When BaMgAg (I4/mmm) is calculated with DFT (PBEsol), the E_f is -0.19 eV atom⁻¹.
We ran optB88-vdW on ordered Mg0.5Zn0.5S (Cm) and found that its E_f is -1.42 eV atom⁻¹.
When ordered PdAl0.75In1.25 (P-43m) is calculated with TPSS (remark: doubtful: it includes the strain energy of another functional's geometry), the E_f is -0.35 eV atom⁻¹.
When Rb3WO3F3 (R3) is calculated with DFT-LDA (remark: doubtful: it includes the strain energy of another functional's geometry), the E_f is -2.78 eV atom⁻¹.
We ran DFT (PBEsol) on PdPtIn2 (Fm-3m) and found that its E_f is -0.48 eV atom⁻¹.
We ran r2SCAN meta-GGA on Cu2Al2SSe3 (C2) and found that its E_f is -0.81 eV atom⁻¹.
When Mg3Ti2 (R-3m) is calculated with SevenNet-l3i5 (machine-learned potential), the E_f is 0.05 eV atom⁻¹.
We ran rMS-RPBEl on LuRu2 (Fd-3m) and found that its E_f is -0.30 eV atom⁻¹.